First-principles data

1. elementary reaction cyclo[C(CH2)CCHCHCH]_ads → cyclo[C(CH)CCHCHCH]_ads + H_ads over Si-terminated ZrSi2(021) (axis setting c < a < b): harmonic transition-state theory on optB88-vdW//rev-vdW-DF2 (remark: the same calculation in rev-vdW-DF2 missed its lab check on barriers; the barrier may be far too high, as the path may not begin at the reactant's lowest pose) log10 kf(200 °C) in s⁻¹ 4.8, log10 kf(300 °C) in s⁻¹ 6.4, log10 kf(400 °C) in s⁻¹ 7.6, common logarithm of the rate constant of the back reaction in s⁻¹ per site, at 300 °C and unit coverages 2.2
2. the reaction Ru(dmpd)2* + H* → Ru(dmpd)* + Hdmpd* on Ru(0001) precovered with 5.0 H per nm², 1.59 nm² cell, Hdmpd: 2,4-dimethyl-1,3-pentadiene, dmpd: 2,4-dimethylpentadienyl: harmonic transition-state theory on r2SCAN+rVV10//rev-vdW-DF2 (remark: the same calculation in rev-vdW-DF2 missed its lab check on clean surfaces' barriers; the search may have missed a lower arrangement of the layer; only an estimate, as no saddle converged; may be too fast, as any rise to the separated fragments isn't counted) lg(kf/s⁻¹) at 400 °C, site-normalised, unit coverages 7.4
3. surface reaction Ti(CH3)Cl3* → Ti(CH2)Cl3* + H* on aluminum-terminated Al3Ti(110) precovered with 3.6 CH3CH(CH2)CH3/nm², 1.4 nm² of surface per periodic cell: harmonic transition-state theory on rev-vdW-DF2 (remark: this method missed its lab check on clean surfaces' barriers; a lower path may have been missed; may be too fast, as any rise to the separated fragments isn't counted) log10 kf(200 °C) in s⁻¹ -2.0, log10 kf(300 °C) in s⁻¹ 0.5, log10 kf(400 °C) in s⁻¹ 2.2, log₁₀ of the reaction probability per gas-surface collision at 300 °C, without blocking by the layer -11.3
4. Al(CH3)3F* + ZrF3* → Al(CH3)2F* + Zr(CH3)F3* on the Al-terminated (110) surface of D0₂₃ ZrAl3: harmonic transition-state theory on r2SCAN+rVV10//rev-vdW-DF2 (remark: the same calculation in rev-vdW-DF2 missed its lab check on barriers; the saddle is only one stage's, and another may be higher; DFT didn't follow the whole path) lg(kf/s⁻¹) at 200 °C, site-normalised, unit coverages 8.7, lg(kf/s⁻¹) at 300 °C, site-normalised, unit coverages 9.5, lg(kf/s⁻¹) at 400 °C, site-normalised, unit coverages 10.0, common logarithm of the rate constant of the back reaction in s⁻¹ per site, at 300 °C and unit coverages 0.4
5. surface reaction hfac(ads) + CH3OH(ads) → Hhfac(ads) + CH3O(ads) on Rh(100), Hhfac: hexafluoroacetylacetone (enol), hfac: hexafluoroacetylacetonate: harmonic transition-state theory on optB88-vdW//rev-vdW-DF2 (remark: the same calculation in rev-vdW-DF2 missed its lab check on barriers; a lower minimum lies just before the saddle) lg(kf/s⁻¹) at 200 °C, site-normalised, unit coverages 13.0, lg(kf/s⁻¹) at 300 °C, site-normalised, unit coverages 12.8, lg(kf/s⁻¹) at 400 °C, site-normalised, unit coverages 12.6
6. scission of SiH3CH3* into CH3* and SiH3* on Si-terminated MoSi2 (112) in its tetragonal form, precovered with 9.7 CO per nm², 1.24 nm² of surface per periodic cell: harmonic transition-state theory on optB88-vdW//rev-vdW-DF2 (remark: the same calculation in rev-vdW-DF2 missed its lab check on clean surfaces' barriers; the surface itself rearranges; the layer rearranges into a lower form than its reference; an adsorbed state may be short-lived; the layer has a lower arrangement that the search missed; the barrier may be too high, as the path starts above the reactants' lowest state; counts from the reactant's rearranged layer; the top may be too high, as its layer is in a higher form than the reactant's; may include a further rebuilding of the surface; only an estimate, as no saddle converged) log10 kf(200 °C) in s⁻¹ -14.2, log10 kf(300 °C) in s⁻¹ -9.7, log10 kf(400 °C) in s⁻¹ -6.5
7. decomposition of surface-bound Si2Cl6 to surface-bound SiCl2SiCl3 and Cl on Si-terminated NbSi2(10-12) bearing an Cl precoverage of 7.8 per nm², 1.53 nm² of surface per periodic cell: harmonic transition-state theory on rev-vdW-DF2 (remark: this method missed its lab check on clean surfaces' barriers; the surface itself rearranges; the layer rearranges into a lower form than its reference; counts from the reactant's rearranged layer; only an estimate, as no saddle converged; may be too fast, as any rise to the separated fragments isn't counted) log10 kf(200 °C) in s⁻¹ -12.0, log10 kf(300 °C) in s⁻¹ -7.9, log10 kf(400 °C) in s⁻¹ -5.0
8. splitting of SiCl3CH3* into CH3* + SiCl3* on the mixed cobalt/silicon-terminated CoSi2(110) surface: harmonic transition-state theory on optB88-vdW//rev-vdW-DF2 (remark: the same calculation in rev-vdW-DF2 missed its lab check on barriers; a lower path, on which other bonds change too, may exist) log10 kf(200 °C) in s⁻¹ -6.0, log10 kf(300 °C) in s⁻¹ -2.9, log10 kf(400 °C) in s⁻¹ -0.7, common logarithm of the rate constant of the back reaction in s⁻¹ per site, at 300 °C and unit coverages -5.8, log10 of the reaction probability per incident gas molecule at 300 °C -14.3
9. *CH3CH(CH3)OH → *CH3CH(CH2)OH + *H on CH2CHCH2*-precovered Mo(110), 2.7 CH2CHCH2* nm⁻², 1.12 nm² of surface per periodic cell: harmonic transition-state theory on RPBE//rev-vdW-DF2 (remark: may be too fast, as any rise to the separated fragments isn't counted; the reactant is unbound in this method, so this means little) log10 kf(200 °C) in s⁻¹ 0.6, log10 kf(300 °C) in s⁻¹ 2.6, log10 kf(400 °C) in s⁻¹ 4.1
10. reaction Rh(CH2CHCH2)(CO)2* → Rh(CO)2* + CH2CHCH2* on Si-terminated MnP-type RhSi(011) (axes b < a < c) precovered with 7.6 Cl per nm², 1.58 nm² of surface per periodic cell: harmonic transition-state theory on rev-vdW-DF2 (remark: this method missed its lab check on clean surfaces' barriers; the layer rearranges into a higher form than its reference, and a lower one may exist; the barrier may be too high, as the path starts above the reactants' lowest state; may be too fast, as any rise to the separated fragments isn't counted) log10 kf(200 °C) in s⁻¹ 7.0, log10 kf(300 °C) in s⁻¹ 8.3, log10 kf(400 °C) in s⁻¹ 9.1
11. the reaction CH3CH2I* → CH3CHI* + H* on Ir(111) precovered with 1.9 (Cp) per nm², 1.61 nm² cell: harmonic transition-state theory on RPBE//rev-vdW-DF2 (remark: the layer has a lower arrangement that the search missed; further bonds break past the saddle; the reactant is unbound in this method, so this means little) log10 kf(200 °C) in s⁻¹ -1.4, log10 kf(300 °C) in s⁻¹ 1.0, log10 kf(400 °C) in s⁻¹ 2.6
12. reaction Al(CH3CH(CH2)CH3)2(iPr-amd)* → Al(CH3CH(CH2)CH3)(iPr-amd)* + CH3CH(CH2)CH3* on Al-terminated Ni2Al3(10-11), iPr-amd: N,N'-diisopropylacetamidinate: harmonic transition-state theory on optB88-vdW//rev-vdW-DF2 (remark: the same calculation in rev-vdW-DF2 missed its lab check on barriers) log10 kf(200 °C) in s⁻¹ 5.3, log10 kf(300 °C) in s⁻¹ 6.7, log10 kf(400 °C) in s⁻¹ 7.6, common logarithm of the rate constant of the back reaction in s⁻¹ per site, at 300 °C and unit coverages -5.2, log10 of the reaction probability per incident gas molecule at 300 °C -0.1
13. reaction Hf(N(CH3)2)3(NH3)(Cp)* → Hf(N(CH3)2)3(NH2)(Cp)* + H* on Hf/N-terminated HfN(100): harmonic transition-state theory on optB88-vdW//rev-vdW-DF2 (remark: the same calculation in rev-vdW-DF2 missed its lab check on barriers; a much lower path may exist) log10 kf(200 °C) in s⁻¹ -4.4, log10 kf(300 °C) in s⁻¹ -1.5, log10 kf(400 °C) in s⁻¹ 0.5, common logarithm of the rate constant of the back reaction in s⁻¹ per site, at 300 °C and unit coverages -17.1
14. reaction Cu(hfac)(vtms)* → Cu(CF3C(O)CC(CF3)O)(vtms)* + H* on Al-terminated θ-CuAl2(001) precovered with 5.5 C2H5 per nm², 1.83 nm² cell, hfac: hexafluoroacetylacetonate, vtms: vinyltrimethylsilane, SiC5H12: harmonic transition-state theory on r2SCAN+rVV10//rev-vdW-DF2 (remark: the same calculation in rev-vdW-DF2 missed its lab check on clean surfaces' barriers; the surface itself rearranges; it may split as it lands; the layer rearranges into a higher form than its reference, and a lower one may exist; may be too fast, as any rise to the separated fragments isn't counted) log10 kf(200 °C) in s⁻¹ -16.6, log10 kf(300 °C) in s⁻¹ -11.8, log10 kf(400 °C) in s⁻¹ -8.4
15. formation of Rh(CH2CHCH2)(CO)* and CO* from Rh(CH2CHCH2)(CO)2* on the Al/Rh-terminated (110) facet of RhAl already carrying 15.8 Rh adatoms per nm², 1.01 nm² of surface per periodic cell: harmonic transition-state theory on RPBE//rev-vdW-DF2 (remark: it may split as it lands; may be too fast, as any rise to the separated fragments isn't counted) log10 kf(200 °C) in s⁻¹ 13.0, log10 kf(300 °C) in s⁻¹ 13.1, log10 kf(400 °C) in s⁻¹ 13.1
16. reaction Sc(Me-amd)Cp2* → ScCp2* + Me-amd* on Al/Sc-terminated Al3Sc(111) precovered with 2.0 (Cp) per nm², 2.03 nm² cell, Me-amd: N,N'-dimethylacetamidinate: harmonic transition-state theory on r2SCAN+rVV10//rev-vdW-DF2 (remark: the same calculation in rev-vdW-DF2 missed its lab check on clean surfaces' barriers; the barrier may be too high, as the path starts above the reactants' lowest state; the layer rearranges into a higher form than its reference, and a lower one may exist; DFT didn't follow the whole path; may be too fast, as any rise to the separated fragments isn't counted) log10 kf(200 °C) in s⁻¹ -19.9, log10 kf(300 °C) in s⁻¹ -14.7, log10 kf(400 °C) in s⁻¹ -11.0, log₁₀ of the reaction probability per gas-surface collision at 300 °C, without blocking by the layer -24.7
17. Al(C2H5)3_ad → Al(C2H5)2_ad + C2H5_ad on Cl-precovered RuAl(100) (Al-term., 5.6 Cl_ad/nm²), 1.07 nm² of surface per periodic cell: harmonic transition-state theory on rev-vdW-DF2 (remark: this method missed its lab check on clean surfaces' barriers; the search may have missed a lower arrangement of the layer; may be too fast, as any rise to the separated fragments isn't counted) log10 kf(200 °C) in s⁻¹ 10.2, log10 kf(300 °C) in s⁻¹ 10.7, log10 kf(400 °C) in s⁻¹ 11.1
18. step CCHCHCC* → CHCHC* + C2* on the (001) surface of η2-CuAl (b < c < a) with Al/Cu termination: harmonic transition-state theory on RPBE//rev-vdW-DF2 log10 kf(200 °C) in s⁻¹ -8.8, log10 kf(300 °C) in s⁻¹ -5.1, log10 kf(400 °C) in s⁻¹ -2.5, common logarithm of the rate constant of the back reaction in s⁻¹ per site, at 300 °C and unit coverages 6.7
19. the reaction Ni(tmeda)(CH3)Cl* + H* → Ni(tmeda)Cl* + CH4* on Al-terminated NiAl(100), tmeda: tetramethylethylenediamine: harmonic transition-state theory on rev-vdW-DF2 (remark: this method missed its lab check on barriers; a bond is so stretched that an adsorbate may be little more than its pieces) lg(kf/s⁻¹) at 200 °C, site-normalised, unit coverages -0.3, lg(kf/s⁻¹) at 300 °C, site-normalised, unit coverages 1.7, lg(kf/s⁻¹) at 400 °C, site-normalised, unit coverages 3.2
20. elementary step Co(CH2CHCH2)(CO)3* → Co(CO)3* + CH2CHCH2* on CoSi(100) (Co/Si termination) precovered with 6.4 Cl per nm², 1.56 nm² of surface per periodic cell: harmonic transition-state theory on rev-vdW-DF2 (remark: this method missed its lab check on clean surfaces' barriers; the surface itself rearranges; the layer rearranges into a higher form than its reference, and a lower one may exist; only an estimate, as no saddle converged; may be too fast, as any rise to the separated fragments isn't counted) log10 kf(200 °C) in s⁻¹ -4.0, log10 kf(300 °C) in s⁻¹ -0.8, log10 kf(400 °C) in s⁻¹ 1.4, log₁₀ of the reaction probability per gas-surface collision at 300 °C, without blocking by the layer -17.1
21. reaction Ti(CH3)Cl3* → Ti(CH2)Cl3* + H* on Al-terminated γ-TiAl(110) precovered with 6.6 C2H5 per nm², 1.37 nm² of surface per periodic cell: harmonic transition-state theory on optB88-vdW//rev-vdW-DF2 (remark: the same calculation in rev-vdW-DF2 missed its lab check on clean surfaces' barriers; the surface itself rearranges; an adsorbed state may be short-lived; the layer rearranges into a higher form than its reference, and a lower one may exist; may include a further rebuilding of the surface; may be too fast, as any rise to the separated fragments isn't counted) log10 kf(200 °C) in s⁻¹ -17.2, log10 kf(300 °C) in s⁻¹ -12.2, log10 kf(400 °C) in s⁻¹ -8.6
22. the reaction SiCl4* → SiCl3* + Cl* on Ni/Si-terminated NiSi(111) precovered with 1.9 (Cp) per nm², 1.54 nm² cell: harmonic transition-state theory on optB88-vdW//rev-vdW-DF2 (remark: the same calculation in rev-vdW-DF2 missed its lab check on clean surfaces' barriers; the saddle is mainly another motion than the bond's breaking; may be too fast, as any rise to the separated fragments isn't counted) log10 kf(200 °C) in s⁻¹ 7.4, log10 kf(300 °C) in s⁻¹ 8.2, log10 kf(400 °C) in s⁻¹ 8.9, log₁₀ of the reaction probability per gas-surface collision at 300 °C, without blocking by the layer -1.6
23. Ta(N(CH3)2)5(NH3)* → Ta(N(CH3)2)5(NH2)* + H* on the ε-TaN (10-11) surface terminated in N: harmonic transition-state theory on rev-vdW-DF2 (remark: this method missed its lab check on barriers; further bonds break past the saddle) log10 kf(200 °C) in s⁻¹ 4.5, log10 kf(300 °C) in s⁻¹ 5.9, log10 kf(400 °C) in s⁻¹ 6.9, common logarithm of the rate constant of the back reaction in s⁻¹ per site, at 300 °C and unit coverages -10.1
24. CH3CH2OH* dissociation to CH3CHOH* + H* at the (111) surface of platinum: harmonic transition-state theory on rev-vdW-DF2 (remark: this method missed its lab check on barriers) log10 kf(200 °C) in s⁻¹ 8.3, log10 kf(300 °C) in s⁻¹ 9.2, log10 kf(400 °C) in s⁻¹ 9.8, common logarithm of the rate constant of the back reaction in s⁻¹ per site, at 300 °C and unit coverages 5.7, log10 of the reaction probability per incident gas molecule at 300 °C -1.6
25. Cl loss from SiCl4* to give SiCl3* and Cl* on the Si-terminated (110) facet of Mo3Si already carrying 14.8 F adatoms per nm², 1.35 nm² of surface per periodic cell: harmonic transition-state theory on RPBE//rev-vdW-DF2 (remark: the surface itself rearranges; the layer has a lower arrangement that the search missed; the barrier may be too high, as the path starts above the reactants' lowest state; the layer rearranges into a higher form than its reference, and a lower one may exist; may include a further rebuilding of the surface; no saddle was found on the path; the reactant is unbound in this method, so this means little) log10 kf(200 °C) in s⁻¹ -25.0, log10 kf(300 °C) in s⁻¹ -18.4, log10 kf(400 °C) in s⁻¹ -13.7
26. elementary step SiH3N(CH3)2* → SiH2N(CH3)2* + H* on the Si termination of tetragonal WSi2(112) at 8.0 nm⁻² Cl precoverage, 1.24 nm² of surface per periodic cell: harmonic transition-state theory on optB88-vdW//rev-vdW-DF2 (remark: the same calculation in rev-vdW-DF2 missed its lab check on clean surfaces' barriers; the surface itself rearranges; the layer has a lower arrangement that the search missed; may include a further rebuilding of the surface; may be too fast, as any rise to the separated fragments isn't counted) log10 kf(200 °C) in s⁻¹ -5.7, log10 kf(300 °C) in s⁻¹ -2.7, log10 kf(400 °C) in s⁻¹ -0.6
27. surface step [AlH2(Me-amd)]_ads → [AlH2]_ads + [Me-amd]_ads on the Cu(111) facet, Me-amd: N,N'-dimethylacetamidinate: harmonic transition-state theory on rev-vdW-DF2 (remark: this method missed its lab check on barriers; DFT didn't follow the whole path) log10 kf(200 °C) in s⁻¹ 6.9, log10 kf(300 °C) in s⁻¹ 8.0, log10 kf(400 °C) in s⁻¹ 8.8, log10 of the reaction probability per incident gas molecule at 300 °C -1.6
28. Langmuir–Hinshelwood reaction between Si3H8* and F* giving SiH3SiH2SiH2* and HF* on Si-terminated HfSi(210) (axis convention b < c < a): harmonic transition-state theory on r2SCAN+rVV10//rev-vdW-DF2 (remark: the same calculation in rev-vdW-DF2 missed its lab check on barriers; an adsorbate has partly split; the barrier may be too low, as DFT didn't follow the whole path) lg(kf/s⁻¹) at 200 °C, site-normalised, unit coverages -6.9, lg(kf/s⁻¹) at 300 °C, site-normalised, unit coverages -3.4, lg(kf/s⁻¹) at 400 °C, site-normalised, unit coverages -0.9, common logarithm of the rate constant of the back reaction in s⁻¹ per site, at 300 °C and unit coverages 6.6
29. reaction of adsorbed Co(acac)3 with adsorbed O to Co(acac)2* + CH3C(O)2CHC(CH3)O* on Co(0001), acac: acetylacetonate: harmonic transition-state theory on optB88-vdW//rev-vdW-DF2 (remark: the same calculation in rev-vdW-DF2 missed its lab check on barriers; the barrier may be far too high, as the path may not begin at the reactant's lowest pose; DFT didn't follow the whole path) lg(kf/s⁻¹) at 200 °C, site-normalised, unit coverages -5.2, lg(kf/s⁻¹) at 300 °C, site-normalised, unit coverages -1.9, lg(kf/s⁻¹) at 400 °C, site-normalised, unit coverages 0.4, common logarithm of the rate constant of the back reaction in s⁻¹ per site, at 300 °C and unit coverages 3.5